Simulation summary

With GFN1-xTB (tight binding), we obtain for Ga4Al3As7 (space group R3m) (R3m order with 29% unlike pairs) an E_rel (reference: R3m ordering, 14% unlike pairs) of -7.292 meV/atom.